DFT results

Within RPBE, grain-boundary diffusion of H along the (11-21)[1-100] symmetric tilt boundary of hcp Ru (remark: the same calculation in r2SCAN missed its lab check) is found to have an energy of the substitutional H above the most stable state of H there of 1.40 eV and an energy of the interstitial H above the most stable state of H there of 0.00 eV.

H diffusion along the coincidence interface between Cu (111) and Ru (0001) (13:12 surface unit cells, twist angle 16.1°, in-plane strain in Ru of -2.7% and -2.7%) was studied in PBEsol (remark: the same calculation in r2SCAN missed its lab check; an idealized interface), where its energy of the substitutional H above the most stable state of H there equals 0.10 eV and its energy of the interstitial H above the most stable state of H there equals 0.00 eV.